monoclinic BiY₂O₃Cl₃ (P2₁/m, monoclinic); PBE0; energy of formation -2.62 eV/atom
trigonal GeSi₁₁C₁₂ (P3m1, trigonal); r²SCAN+rVV10; bulk modulus 226 GPa
monoclinic Sc₅O₆ (C2/m, monoclinic), neutral O vacancy (V_O), O-rich; DFT-r2SCAN; defect formation energy 6.87 eV
orthorhombic Mo₁₁Ta₁₂CuO₄₈ (Fmmm, orthorhombic); r²SCAN+U (remark: the magnetic order is undecided); magnetisation 0.04 T
Pd2AuAl (P4/mbm); DFT-r2SCAN; bulk modulus 166 GPa
tetragonal Ga₄Rh₃ (P4/mmm, tetragonal), (100) surface plane, another cut; r²SCAN+rVV10; surface energy 1.54 J/m2
trigonal RuRh₆Te₈ (P-3m1, trigonal); r²SCAN+rVV10; density 9.27 g/cm³; energy above competing phases 79 meV/atom; cohesive energy 4.44 eV/atom; states at Fermi level 0.76 per eV per atom
monoclinic ThCu₂Ba₂Se₅ (C2/m, monoclinic), (10-1) surface plane; DFT-r2SCAN; surface energy 0.32 J/m2
Hf7Pd35Te12 (C2/m), (010) surface; DFT-r2SCAN; work function 4.61 eV
tetragonal Al₄CuLi₂Si₂ (I4/mmm, tetragonal); DFT-r2SCAN; volume 17.0 Å³/atom
hexagonal Sn₄Hf₅ (P6₃/mcm, hexagonal); DFT-r2SCAN; volume 21.6 Å³/atom
monoclinic Rh (Cm, monoclinic); DFT-PBEsol; energy of formation 0.10 eV/atom
PbAl4O8 (C2/m); DFT-r2SCAN; net moment 0.00 μB/atom
orthorhombic Pd₈TaTi₅ (Pmmm, orthorhombic); DFT-r2SCAN; bulk modulus 173 GPa
orthorhombic Nb₂MgO₄ (Pnnm, orthorhombic); DD-RSH-CAM with spin-orbit coupling; theoretical excess of the least direct gap over the band gap by DD-RSH-CAM 0.08 eV
monoclinic MoV₄C₄ (P2₁/c, monoclinic); DFT-r2SCAN; shear modulus 172 GPa; Young's modulus 417 GPa
cubic CdNi₄Ti (F-43m, cubic); DFT-r2SCAN; density 8.71 g/cm³; energy above competing phases 88 meV/atom; cohesive energy 4.29 eV/atom; states at Fermi level 0.68 per eV per atom
rhombohedral Ho₂SrTe₄ (R-3m, rhombohedral), element: Te; r²SCAN+rVV10; energy of a vacancy of Te in a face 3.89 eV
orthorhombic Nb₂KO₄ (Pmmn, orthorhombic); DFT-r2SCAN (remark: the magnetic order is undecided); largest atomic moment 0.09 μB; magnetisation 0.03 T; size of the spin polarisation at Fermi level 27 %
orthorhombic PoO₂ (Pbca, orthorhombic); DFT-r2SCAN; shear modulus 43 GPa; Young's modulus 108 GPa
ZnB6N6 (Cm); DFT-HSE06; theoretical least direct gap 2.43 eV
hexagonal ZnS (P6₃/mmc, hexagonal); DFT-r2SCAN; energy of formation -0.81 eV/atom; vs experiment: ZnS (phase not stated): formation enthalpy = -48.5 kcal/mol (298 K)
tetragonal Zn₇Cd₄Mg₄GeSe₁₆ (P-4, tetragonal); HSEsol; theoretical band gap with spin-orbit coupling 0.73 eV; density 4.85 g/cm³; energy above competing phases 57 meV/atom
hexagonal Ti₃₆ScSi₁₇N₁₈ (P-6m2, hexagonal); DFT-r2SCAN; net moment 0.00 μB/atom